We ran HSE06 on Ag3Nb (P4/nmm) (-1% strain applied along the [001] axis) and found that its electronic density of states near the Fermi level (within about 0.2 eV) is 0.373 states/eV per atom.
When CoNbSe2 (P-4m2) ((001) in-plane biaxial strain of +3.6%) is calculated with HSE06, the electronic density of states near the Fermi level (within about 0.2 eV) is 0.356 states/eV per atom, the spin polarization near the Fermi level is 21.74 % and the largest atomic spin magnetic moment is 1.906 Bohr magnetons.
When InBaO3 (Pm-3m) is calculated with GGA-PBEsol, the electronic density of states near the Fermi level (within about 0.2 eV) is 0.917 states/eV per atom, the Voigt–Reuss–Hill shear modulus is 54.13 GPa, the Young's modulus E in the Hill approximation is 140.2 GPa, the C11 is 214.6 GPa, the C12 is 63.77 GPa and the C44 is 43.26 GPa.
We ran HSE03 on V3Ti3C4 (P3m1) and found that its electronic density of states near the Fermi level (within about 0.2 eV) is 0.342 states/eV per atom, its spin polarization near the Fermi level is 9.61 % and its largest atomic spin magnetic moment is 0.927 Bohr magnetons.
We ran BLYP on Ag2Mn (C2/m) ((010) in-plane biaxial strain of +1.5%) and found that its electronic density of states near the Fermi level (within about 0.2 eV) is 0.625 states/eV per atom and its largest atomic spin magnetic moment is 3.877 Bohr magnetons.
We ran r²SCAN on NiCo2Ru2 (I4mm) and found that its electronic density of states near the Fermi level (within about 0.2 eV) is 1.083 states/eV per atom, its spin polarization near the Fermi level is -20.26 % and its largest atomic spin magnetic moment is 2.018 Bohr magnetons.
When Pd4Ag3Al (I4/mmm) (on the lattice of Pd4Zn3Al) is calculated with GGA-PBEsol, the electronic density of states near the Fermi level (within about 0.2 eV) is 0.235 states/eV per atom.
When a freestanding sheet of ReWO6 is calculated with GGA-PBEsol, the electronic density of states near the Fermi level (within about 0.2 eV) is 0.351 states/eV per atom.
When SnZr2 (P4/nmm) is calculated with GGA-PBEsol, the electronic density of states near the Fermi level (within about 0.2 eV) is 0.725 states/eV per atom, the Voigt–Reuss–Hill shear modulus is 33.88 GPa, the Young's modulus E in the Hill approximation is 92.22 GPa, the C11 is 123.8 GPa, the C12 is 111.9 GPa and the C13 is 79.43 GPa.
We ran AM05 on MoZrCN (R3m) and found that its electronic density of states near the Fermi level (within about 0.2 eV) is 0.362 states/eV per atom and its average band velocity magnitude at EF is 5.084 10⁵ m/s.
When Ti3SiC (Pm-3m) is calculated with HSE06, the electronic density of states near the Fermi level (within about 0.2 eV) is 0.589 states/eV per atom.
We ran HSE06 on SrYFe2O5 (P4/mmm) and found that its electronic density of states near the Fermi level (within about 0.2 eV) is 0.041 states/eV per atom, its spin polarization near the Fermi level is -100 %, its Voigt–Reuss–Hill shear modulus is 73.06 GPa, its Young's modulus E in the Hill approximation is 188.3 GPa, its C11 is 301.1 GPa and its C12 is 170.8 GPa.
We ran HLE17 on VFeIrNi (Pmmm) (-1% biaxial strain in the (001) plane) (remark: doubtful) and found that its electronic density of states near the Fermi level (within about 0.2 eV) is 0.658 states/eV per atom, its average band velocity magnitude at EF is 3.986 10⁵ m/s, its spin polarization near the Fermi level is -51.86 % and its largest atomic spin magnetic moment is 2.816 Bohr magnetons.
When SnAg (Cmmm) is calculated with SCAN (remark: doubtful), the electronic density of states near the Fermi level (within about 0.2 eV) is 0.404 states/eV per atom.
When Ni3MnTe2Se2 (Cmm2) is calculated with r²SCAN, the electronic density of states near the Fermi level (within about 0.2 eV) is 0.538 states/eV per atom, the Voigt–Reuss–Hill shear modulus is 25.44 GPa, the Young's modulus E in the Hill approximation is 66.39 GPa, the polycrystalline Poisson's ratio ν (Hill average) is 0.304, the isotropic aggregate VP is 3.739 km/s and the speed of sound (shear waves, polycrystal) is 1.982 km/s.
We ran r²SCAN on GaRhW3V3 (R3) and found that its electronic density of states near the Fermi level (within about 0.2 eV) is 1.232 states/eV per atom.
We ran GGA-PBEsol on FePd6Ni2 (Fmmm) (+2.4% biaxial strain in the (001) plane, other dimensions held) and found that its electronic density of states near the Fermi level (within about 0.2 eV) is 0.952 states/eV per atom, its spin polarization near the Fermi level is -57.23 %, its largest atomic spin magnetic moment is 3.199 Bohr magnetons and its avg. in-plane stress (+ = tension) is 9.208 GPa.
When famatinite Cu3SbS4 (I-42m) (+1% strain applied along the [001] axis) is calculated with r²SCAN, the electronic density of states near the Fermi level (within about 0.2 eV) is 0.142 states/eV per atom, the energy relative to the unstrained structure is 0.282 meV per atom and the axial stress under uniaxial loading (tensile positive) is 0.513 GPa.
We ran HSE06 on Ru2CoAgAl6 (Amm2) (at 5 GPa) and found that its electronic density of states near the Fermi level (within about 0.2 eV) is 0.260 states/eV per atom.
We ran LDA on Mo2ZnN (P63/mmc) and found that its electronic density of states near the Fermi level (within about 0.2 eV) is 0.407 states/eV per atom.
We ran mBEEF on NiCoRu4Ta2 (P4/mmm) and found that its electronic density of states near the Fermi level (within about 0.2 eV) is 0.889 states/eV per atom.
We ran rVV10 on V3O4Se2 (P3m1) and found that its electronic density of states near the Fermi level (within about 0.2 eV) is 0.729 states/eV per atom, its spin polarization near the Fermi level is -36.91 % and its largest atomic spin magnetic moment is 0.446 Bohr magnetons.
When Ga2CuIr2CrTi2 (P-4m2) (+1.5% strain along [100], no Poisson relaxation) is calculated with r²SCAN, the electronic density of states near the Fermi level (within about 0.2 eV) is 0.420 states/eV per atom, the spin polarization near the Fermi level is -24.63 % and the largest atomic spin magnetic moment is 2.088 Bohr magnetons.
We ran HISS on Ti6Ta (I4/mmm) and found that its electronic density of states near the Fermi level (within about 0.2 eV) is 1.122 states/eV per atom.